{"formula": "rhombohedral NaMg4As3", "sg": "R-3m, #166", "xc": "mBEEF", "calculated bandgap [eV]": 1.7}
{"formula": "tetragonal ruthenium monoboride", "sg": "I4_1md, #109", "xc": "HSE", "calculated bandgap [eV]": 0.0}
{"formula": "V2Al", "sg": "Cmcm", "case": "at 3 GPa", "xc": "r²SCAN", "calculated bandgap [eV]": 0.0}
{"formula": "trigonal GaAl2P2As", "sg": "P3m1, #156", "case": "external pressure of 0.5 GPa", "xc": "mTASK", "calculated bandgap [eV]": 2.6}
{"formula": "rhombohedral Al3BAs4", "sg": "R3m, #160", "xc": "PBE0", "calculated bandgap [eV]": 1.8}
{"formula": "rhombohedral Cd2ScIn3O8", "sg": "R-3m, #166", "xc": "GGA-PBEsol", "calculated bandgap [eV]": 1.4}
{"formula": "trigonal CsRbLiRhBr6", "sg": "P3m1, #156", "case": "(11-20) in-plane biaxial strain of +3%, no out-of-plane cell relaxation", "xc": "HSE", "calculated bandgap [eV]": 2.9}
{"formula": "tetragonal HfSi3C4", "sg": "P-4m2, #115", "case": "with the lattice vectors of TiSi3C4", "xc": "mBEEF", "calculated bandgap [eV]": 0.9}
{"formula": "Cu2GaScTe4", "sg": "I-4", "case": "on the lattice of Cu2GaAlTe4", "xc": "WC", "calculated bandgap [eV]": 0.7}
{"formula": "Cu2ZnSiS4", "sg": "Pc", "case": "+2.4% biaxial strain in the (100) plane", "xc": "r²SCAN", "calculated bandgap [eV]": 2.0, "lab value": "unstrained Cu2ZnSiS4 (α, orthorhombic): band gap = 3.04 eV"}
{"formula": "trigonal CdHgZn4Se6", "sg": "P3m1, #156", "xc": "DFT-LDA", "remark": "doubtful: the gap is so narrow that the bands may be crossed or inverted", "calculated bandgap [eV]": 0.1}
{"formula": "cubic AuSnBi", "sg": "F-43m, #216", "xc": "HSE", "calculated bandgap [eV]": 0.0}
{"formula": "tetragonal zirconium dioxide", "sg": "P4_2/nmc, #137", "case": "+1% [100] uniaxial strain", "xc": "WC", "calculated bandgap [eV]": 3.9, "lab value": "unstrained ZrO2 (tetragonal, P42/nmc): band gap = 5.8 eV"}
{"formula": "Y2RhAgAl4", "sg": "Amm2", "xc": "AM05", "calculated bandgap [eV]": 0.0}
{"formula": "NiAg3In2", "sg": "Pm", "case": "on the lattice of AuAg3In2", "xc": "DFT-LDA", "calculated bandgap [eV]": 0.0}
{"formula": "orthorhombic K2OsO2Br3Cl", "sg": "Fmm2, #42", "xc": "MS0", "calculated bandgap [eV]": 2.1}